Task: estimate the LDA result for ScIn2GaN4 (Cm) (-1% biaxial strain in the (001) plane).
Answer: m_e* 0.16 m₀

Q: What does PBEsol give for Hg3SeTe2 (I-4m2)?
A: The average volume per atom is 32.7 Å³ per atom.

Task: estimate the LDA result for PbMgSe2 (P3m1) (at the lattice parameters of PbCdSe2).
Answer: m_e* 0.44 m₀

Task: estimate the PBEsol result for Sr2SnZrO6 (P4/mmm).
Answer: ρ 5.798 g/cm3, nearest-neighbor distance averaged over all atoms 2.207 Å, unit-cell parameter a 4.111 Å, cell parameter along the c axis 8.154 Å and mean distance d_avg of the 6 nearest atoms from the Sn site 2.043 Å

Q: What does CHGNet 0.3.0 (machine-learned potential) give for Ta4NbN5 (Amm2) (-2% biaxial strain in the (001) plane)?
A: The average volume per atom is 10.9 Å³ per atom.

Experimentally, YCo5 (P6/mmm) has an ordered moment of 1.72 μB (CaCu5 type, for Co, 3g site, neutron diffraction).
Q: What does r2SCAN give for CaCu5-type YCo5?
A: The density of states within about 0.2 eV of the Fermi energy is 1.159 states/eV per atom, the spin polarisation of the electronic states near the Fermi level is -77.95 % and the largest on-site spin moment is 1.751 Bohr magnetons.

Q: What does PBE+rVV10L give for MnTiAsSb (P3m1)?
A: The density of states within about 0.2 eV of the Fermi energy is 0.693 states/eV per atom, the mean carrier speed at the Fermi energy is 3.099 10⁵ m/s, the spin polarisation of the electronic states near the Fermi level is 8.66 % and the largest on-site spin moment is 3.090 Bohr magnetons.

Task: estimate the r2SCAN result for Cu2CoSn (Fm-3m) (external pressure of 4 GPa).
Answer: volume change -2.652 %